First-principles data

* SnO2 (tetragonal, P42/mnm) with 4.17% Bi occupancy of the Sn site (1.1×10²¹ cm⁻³), non-SOC calculation, ordered array of neutral impurities, host at its undoped r2SCAN lattice constants: LAK on r2SCAN geometries (remark: not checked against measurements; its carriers are neither clearly free nor bound) calculated mean energy of the minority-spin Bi s level in the gap (above the valence band edge) 2.15 eV, calculated bottom of the minority-spin Bi s level in the gap (above the valence band edge) 2.03 eV, calculated top of the minority-spin Bi s level in the gap (above the valence band edge) 2.24 eV, filling of the minority-spin Bi s level in the gap 0.0 %, share on Bi of the minority-spin Bi s level in the gap 31 %
* reaction HfS(g) + e⁻ → Hf⁺(g) + S⁻(g) + e⁻: B2GP-PLYP-D3(BJ)//ωB97X-D3(BJ) (remark: not checked against measurements; includes a large, rough spin-orbit shift; an atom's spin-orbit lowering may be too small) thermochemical threshold energy at 0 K 10.59 eV
* gaseous SiF3Cl, name: chlorotrifluorosilane: r2SCAN-D4//ωB97X-D3(BJ) (remark: this method's mean absolute error is over its lab check's limit) vertical ionization energy 12.99 eV, adiabatic electron affinity 0.26 eV
* solid PdCl2 in Pnnm, etch reaction PdCl2(s) + CO(g) → PdCl2(CO)(g): RPBE//r2SCAN+rVV10 (remark: only r2SCAN+rVV10 has a lab check's verdict) overall reaction energy per atom removed -0.09 eV
* substrate-free HfO2 film 8 cation layers thick, cut parallel to the (011) plane of the monoclinic P21/c crystal, clean surface: r2SCAN+rVV10 (remark: not checked against measurements; the k-mesh can miss a band edge) ionisation energy (mean of both faces) 6.35 eV, electron affinity (mean of both faces) 1.85 eV, calculated band gap (counting any surface states) 4.50 eV
* thermal ALD of Al3Sc on Al/Sc-terminated Al3Sc(111) from Sc(MeCp)3, then AlH3(N(CH3)3), doses: 10 Pa for 2 s then 100 Pa for 10 s, with 5 s purges: a mean-field microkinetic model on optB88-vdW//rev-vdW-DF2 (worse than guessing on published processes) (remark: this model missed its lab check; growth from the precursor alone may be false; the precursor already loosens a ligand as it lands; the model has no sink for the precursor's carbon, so any that stays limits growth; saturation is unsure, as dense layers rebuild the surface; the cycles deposit an excess of the co-reactant's metal, with solid AlN favoured; the co-reactant alone keeps depositing its own metal; the precursor alone deposits more if its residues can form a compound) net Al growth per cycle (400 °C) 4300 atoms/nm², net Sc growth per cycle (400 °C) 0.058 atoms/nm²
* amorphous InGaZnO4, O atom (bonded to 2 In, 1 Ga and 1 Zn; 2.33 Å from the defect) at an O vacancy (charge 0; the missing O was bonded to 2 In, 1 Ga and 1 Zn; nearest metals In at 2.0 Å, In at 2.1 Å, Ga at 2.4 Å, Zn at 2.4 Å and In at 3.2 Å): LAK on r2SCAN geometries (remark: such values missed their lab check; a learned potential made the glass) quadrupole coupling C_Q of ¹⁷O -2.15 MHz
* interstitial manganese within the layer of free-standing single-layer 2H-WSe2: HSE06 (remark: the same atoms are lower as another defect; may be a broken-symmetry spin state; such sites, shapes and spins missed their lab check) net spin moment (charge -1) 2 μB
* β-silicon nitride in P63/m, No. 176, complex of B substituting for Si and P substituting for Si, charge 0, C1 symmetry, local vibrational mode: the 2nd highest of 6, mostly of atoms other than the defect's P and B, in a phonon gap: PBEsol at r2SCAN's lattice (remark: its lab check passed, but had no case like this) harmonic wavenumber 817 cm-1
* ordered Hf0.5Zr0.5O2 in Pc, No. 7, complex of a Zr monovacancy and the H interstitial, atomically ordered alloy, global-minimum geometry for each charge state q: HSE06 (remark: not checked against measurements) change in formation energy at a hydrostatic volume change of -1.5% (charge -1, Fermi level at the valence band top) 90 meV, change in formation energy at a hydrostatic volume change of +1.5% (charge -1, Fermi level at the valence band top) -99 meV, change in formation energy at -2% biaxial strain in the (001) plane (charge -1, Fermi level at the valence band top) -99 meV, change in formation energy at +2% biaxial strain in the (001) plane (charge -1, Fermi level at the valence band top) -58 meV, change in formation energy at -1% strain under uniaxial stress along [100] (charge -1, Fermi level at the valence band top) -77 meV, change in formation energy at +1% strain under uniaxial stress along [100] (charge -1, Fermi level at the valence band top) 63 meV
* Σ3 (112)[1-10] symmetric tilt grain boundary in CsCl-type NiAl: PBEsol (remark: not checked against measurements) work of separation 3.99 J/m²
* clean (100)-oriented TiN surface, adsorbed atomic O, adsorbate coverage of 0.86 per nm²: r2SCAN on r2SCAN+rVV10 geometries (remark: a bond of the surface opens) work function with the adsorbate 3.60 eV